First-principles data

RbLiMnTe2 in I-4m2
functional: r2SCAN+rVV10
m* of holes parallel to the (001) plane: 1.3 m₀
hole effective mass along [001]: 0.44 m₀

TlBeScS3 in Cmcm
functional: r2SCAN meta-GGA
hole effective mass along [001]: 0.49 m₀
hole effective mass along the b axis: 0.51 m₀
m*h,a: 1.2 m₀

RbMnZnH6 in P-6m2
functional: r2SCAN meta-GGA
m* of holes parallel to the (001) plane: 0.93 m₀

CaBi6V4O20 in P-1
functional: r2SCAN meta-GGA
hole effective mass at 11° from [101]: 1.9 m₀
hole effective mass at 19° from [11−1]: 3.7 m₀
hole effective mass at 22° from [011]: 11 m₀

ZnIn2SnCl6 in P1
functional: r2SCAN+rVV10
valence-band hole effective mass at an angle of 7° to c: 1.2 m₀
hole mass 7° off the (010) normal: 2.6 m₀
effective mass of holes at 11° to the bc-plane normal: 6.7 m₀

C10H16N4O2 in P-1
functional: r2SCAN+rVV10
mh* (8° from a): 6.2 m₀
effective hole mass along a direction 18 degrees from the crystallographic b axis: 24 m₀

Ba2DyPaS6 in P21/c
functional: r2SCAN+rVV10
mh* (17° from c*): 3.1 m₀
mh* (17° from a): 3.9 m₀
hole effective mass along the b axis: 4.8 m₀

(NH4)2TiF6 in P-3m1
functional: r2SCAN+rVV10
m* of holes parallel to the (001) plane: 17 m₀
hole effective mass along [001]: 9.8 m₀

Ba3BiP in P21/c
functional: r2SCAN+rVV10
hole effective mass along [001]: 1.5 m₀
hole effective mass along the b axis: 1.6 m₀
mh* normal to the bc plane: 4.5 m₀

LaCmS3 in Pnma
functional: r2SCAN meta-GGA
m*h,a: 0.90 m₀
hole effective mass along [001]: 1.3 m₀
hole effective mass along the b axis: 1.3 m₀

CsTlMoCl6 in P312
functional: r2SCAN+U+rVV10
m* of holes parallel to the (001) plane: 1.5 m₀

AgGaSiSe4 in I-4
functional: r2SCAN+rVV10
m* of holes parallel to the (001) plane: 1.6 m₀
hole effective mass along [001]: 1.8 m₀

Ag3NbF8 in C222
functional: r2SCAN+rVV10
m*h,a: 1.6 m₀
hole effective mass along [001]: 2.1 m₀

AgScSnS3 in Pnma
functional: r2SCAN meta-GGA
hole effective mass along the b axis: 0.83 m₀
m*h,a: 1.1 m₀
hole effective mass along [001]: 1.7 m₀

BaAgZnF6 in C2
functional: r2SCAN meta-GGA
mh* (12° from a): 6.9 m₀

BiSAt in P21/m
functional: r2SCAN+rVV10
hole effective mass along the b axis: 0.85 m₀
hole effective mass at 7° from [101]: 0.90 m₀
hole effective mass at 10° from [10−1]: 3.2 m₀

C3H3CuN2 in P21/c
functional: r2SCAN+rVV10
hole effective mass along the b axis: 1.9 m₀
valence-band hole effective mass at an angle of 12° to c: 7.4 m₀
effective mass of holes at 12° to the bc-plane normal: 24 m₀

SmYO2Br2 in P4mm
functional: r2SCAN+rVV10
m* of holes parallel to the (001) plane: 2.2 m₀
hole effective mass along [001]: 1.4 m₀

LaAgTeS in R-3m
functional: r2SCAN+rVV10
m* of holes parallel to the (001) plane: 0.87 m₀
hole effective mass along [001]: 3.6 m₀

HgZn3Se4 in Pmn21
functional: r2SCAN+rVV10
m*h,a: 0.57 m₀
hole effective mass along the b axis: 0.93 m₀
hole effective mass along [001]: 1.4 m₀

Y5Pa2O12 in C2/m
functional: r2SCAN meta-GGA
hole effective mass along the b axis: 4.5 m₀
effective mass of holes at 5° to the bc-plane normal: 23 m₀

Cs2HgBr4 in Pnma
functional: r2SCAN+rVV10
hole effective mass along the b axis: 0.47 m₀
hole effective mass along [001]: 12 m₀
m*h,a: 13 m₀

Na3B7O12 in P-1
functional: r2SCAN meta-GGA
hole effective mass along [110]: 5.7 m₀
valence-band hole effective mass at an angle of 17° to c: 16 m₀

Ba3(BO3)P in P63/mmc
functional: r2SCAN meta-GGA
m* of holes parallel to the (001) plane: 4.7 m₀
hole effective mass along [001]: 0.30 m₀

NaRaBO3 in C2/m
functional: r2SCAN meta-GGA
hole effective mass at 6° from [10−1]: 4.7 m₀
hole effective mass along the b axis: 9.2 m₀
mh* (24° from c*): 23 m₀

TlGaCr2O8 in P-3m1
functional: r2SCAN meta-GGA
m* of holes parallel to the (001) plane: 1.8 m₀
hole effective mass along [001]: 23 m₀

C6H12N2O5 in C2/c
functional: r2SCAN+rVV10
valence-band hole effective mass at an angle of 4° to c: 4.2 m₀
hole effective mass along the b axis: 14 m₀
effective mass of holes at 4° to the bc-plane normal: 18 m₀

Sr3IO6 in R-3
functional: r2SCAN meta-GGA
m* of holes parallel to the (001) plane: 3.0 m₀
hole effective mass along [001]: 3.1 m₀

Cs2Rb2P2O7 in C2/m
functional: r2SCAN meta-GGA
mh* (7° from a): 6.4 m₀
hole effective mass along the b axis: 12 m₀

CsScPo2 in P63/mmc
functional: r2SCAN+rVV10
m* of holes parallel to the (001) plane: 0.30 m₀

Ni3P2Se8 in P-3m1
functional: r2SCAN+rVV10
m* of holes parallel to the (001) plane: 2.5 m₀
hole effective mass along [001]: 1.1 m₀

LiGaOS in Pmc21
functional: r2SCAN meta-GGA
hole effective mass along [001]: 0.93 m₀
m*h,a: 1.4 m₀
hole effective mass along the b axis: 2.3 m₀